Calculated properties

We ran r²SCAN+rVV10 on a substitutionally disordered alloy of Mg0.25Mn0.75Se (space group F-43m) and found that its mean sizes of spin moments in atomic spheres (Mn) is 4.24 μB.